Task: estimate the r2SCAN result for orthorhombic Ca2ZnO3 [Immm].
Answer: elastic stiffness C44 71.3 GPa, elastic stiffness C55 3.9 GPa and elastic stiffness C66 77.8 GPa

Task: estimate the r2SCAN result for triclinic Y4Al4O11 [P1].
Answer: elastic stiffness C11 349 GPa, elastic stiffness C12 115 GPa, elastic stiffness C13 137 GPa, elastic stiffness C22 263 GPa, elastic stiffness C23 122 GPa and elastic stiffness C33 342 GPa

Task: estimate the r²SCAN+rVV10 result for AlSiSe [R-3m].
Answer: elastic stiffness C11 122 GPa, elastic stiffness C12 33.9 GPa, elastic stiffness C13 13.1 GPa, elastic stiffness C33 43.3 GPa, elastic stiffness C44 11.7 GPa and elastic stiffness C14 -1.2 GPa

Task: estimate the r2SCAN result for trigonal InGeO3 [P-31m].
Answer: elastic stiffness C11 223 GPa, elastic stiffness C12 90.8 GPa, elastic stiffness C13 71.5 GPa, elastic stiffness C33 151 GPa, elastic stiffness C44 33.5 GPa and elastic stiffness C15 -9.1 GPa

Task: estimate the r²SCAN+U result for monoclinic RbCrP2O7 [P2_1/c].
Answer: elastic stiffness C46 -0.6 GPa

Task: estimate the r2SCAN result for HoRhGe2 [Immm].
Answer: elastic stiffness C44 59.5 GPa, elastic stiffness C55 34.1 GPa and elastic stiffness C66 55.8 GPa

Q: What does r2SCAN give for orthorhombic Co3Ir [Pmm2]?
A: The elastic stiffness C44 is 66.4 GPa, the elastic stiffness C55 is 121 GPa and the elastic stiffness C66 is 118 GPa.

Task: estimate the r²SCAN+rVV10 result for orthorhombic Ba2BiAlSe5 [Cmc2_1].
Answer: elastic stiffness C44 15.5 GPa, elastic stiffness C55 35.8 GPa and elastic stiffness C66 24.7 GPa

Task: estimate the r²SCAN+rVV10 result for rhombohedral LaHf4Se8 [R-3m].
Answer: elastic stiffness C11 125 GPa, elastic stiffness C12 28.7 GPa, elastic stiffness C13 31.8 GPa, elastic stiffness C33 67.3 GPa, elastic stiffness C44 31.5 GPa and elastic stiffness C14 -14.9 GPa

Task: estimate the r²SCAN+rVV10 result for monoclinic Ni2VTe3 [P2_1/m].
Answer: elastic stiffness C44 34.3 GPa, elastic stiffness C55 20.2 GPa, elastic stiffness C66 17.1 GPa, elastic stiffness C15 4.5 GPa, elastic stiffness C25 3.4 GPa and elastic stiffness C35 23.6 GPa

Task: estimate the r2SCAN result for tetragonal YMnGa6 [P4/mmm].
Answer: elastic stiffness C11 141 GPa, elastic stiffness C12 43.1 GPa, elastic stiffness C13 53.2 GPa, elastic stiffness C33 139 GPa, elastic stiffness C44 48.5 GPa and elastic stiffness C66 50.4 GPa

Q: What does r2SCAN give for tetragonal Pd2CuAu [P4/mmm]?
A: The elastic stiffness C11 is 204 GPa, the elastic stiffness C12 is 148 GPa, the elastic stiffness C13 is 155 GPa, the elastic stiffness C33 is 210 GPa, the elastic stiffness C44 is 72.8 GPa and the elastic stiffness C66 is 62.8 GPa.